Simulation summary

DFT-r2SCAN gives Li2NpSnSe4 (P2/m) a ⟨q_Bader⟩(Li) of 0.91 e, a ⟨q_Bader⟩(Np) of 1.87 e, a ⟨q_Bader⟩(Sn) of 0.98 e and a ⟨q_Bader⟩(Se) of -1.17 e. DFT-r2SCAN gives In6Sn (R-3) a crystal density of 7.12 g/cm3. DFT-r2SCAN gives Cu8As (I4/mmm, tetragonal) a Cu 3d projected DOS at the Fermi level (states/eV per Cu atom) of 0.11, an As 4s projected DOS at the Fermi level (states/eV per As atom) of 0.050 and an As 4p projected DOS at the Fermi level (states/eV per As atom) of 0.56. DFT-r2SCAN gives SnPd2SrP (P4/nmm, tetragonal) a CIELAB lightness of 82, a colour parameter a* of -12, a color parameter b* of 36 and a chroma (C*ab) of 38.